r2SCAN gives the (110) KSb4F13 surface (No. 82) (top layer a half-occupied layer of K, then F, from the bulk band edges) an electron affinity of 2.20 eV.
r²SCAN+rVV10 with HSE06 band edges gives antisite S on the Sn sublattice (SSn) in HfSnS3 (No. 62) (remark: further charges may be stable) a zero phonon line (electron capture at charge +2) of 1.44 eV, a relaxation energy (electron capture at charge +2) of 0.83 eV, a mean phonon energy (electron capture at charge +2) of 21 meV, a classical barrier to nonradiative capture (electron capture at charge +2) of 0.12 eV, an emission peak if radiative (electron capture at charge +2) of 0.62 eV and an emission width at 300 K (electron capture at charge +2) of 0.50 eV.
HSE06 predicts that the (11-20) surface of 2H-BaMnO3 (P63/mmc) (ending in O over BaMnO, from the bulk band edges) has an electron affinity of 3.17 eV.
r2SCAN predicts that C incorporated on the Al sublattice paired with Ge incorporated on the Al sublattice (CAl–GeAl) in corundum (aluminum oxide) (remark: C_Al–Ge_Al(-2) has rearranged away from the named sites; the host may rearrange around C_Al–Ge_Al(-2)) has a transition level above valence band (0/-2) of 4.39 eV.